harmonic transition-state theory on optB88-vdW//rev-vdW-DF2 predicts that the reaction AlH3(N(CH3)3)* → AlH3* + N(CH3)3* on Al-terminated γ-TiAl(110) precovered with 3.7 N(CH3)2 per nm² (lateral cell area: 1.37 nm²) (remark: the same calculation in rev-vdW-DF2 missed its lab check on clean surfaces' barriers; the layer rearranges into a higher form than its reference, and a lower one may exist; an adsorbed state may be short-lived; the barrier may be far too high, as the path may not begin at the reactant's lowest pose; the barrier may be far too high, as the top wasn't joined to the reactant; no saddle, as the path falls straight to the products; may be too fast, as any rise to the separated fragments isn't counted) has a log10 of the forward rate constant in s⁻¹ at 200 °C of 7.0, a log10 of the forward rate constant in s⁻¹ at 300 °C of 8.0 and a log10 of the forward rate constant in s⁻¹ at 400 °C of 8.7. TASK predicts that a Ga dangling bond with three N back-bonds plus an added O atom near the interface between Al$_{2}$SiO$_{5}$ and GaN(0001) (0.8 Å deep in GaN, interface 1, Ga-face (0001) GaN/Al$_{2}$SiO$_{5}$) (remark: one site in one model; one charge is only metastable; a lower structure may be missing; the passivant also bonds to other atoms; includes a wider rearrangement of the stack; the same calculation in HSE06 missed its lab check) has a +1/0 CTL relative to the GaN VBM of -0.81 eV and a 0/-1 CTL relative to the GaN VBM of -0.07 eV.